First-principles data

| compound | space group | system | method | work function φ [eV] |
|---|---|---|---|---|
| SrPt2B(11-22) surface | P6222 | - | r²SCAN | 3.31 |
| Nb4CoSi | P4/mcc | (332) surface, no spin | r²SCAN | 4.24 |
| Pr2Ni3Ge5 | Ibam | (121) surface, no spin | r²SCAN | 3.07 |
| MnFeGa(001) surface | Pnma | - | r²SCAN | 4.17 |
| Ta4NiGa | P4/nbm | (210) surface, no spin | r²SCAN | 4.00 |
| A15 Cr3Ge(210) surface | - | without spin polarization | GGA-PBEsol | 4.53 |
| Ni4Pt5(001) surface | C2/m | - | r²SCAN | 4.80 |
| Ca5Si3F(102) surface | I4/mcm | - | r²SCAN | 2.97 |
| HfMn2Ga5 | I4/mmm | (116) surface | r²SCAN | 4.24 |
| Si3Te2Se(10-12) surface | P-3m1 | - | r2SCAN+rVV10 | 4.04 |
| RbIn4(103) surface | I4/mmm | - | r²SCAN | 3.56 |
| FeIr4(120) surface | I4/m | - | r²SCAN | 4.76 |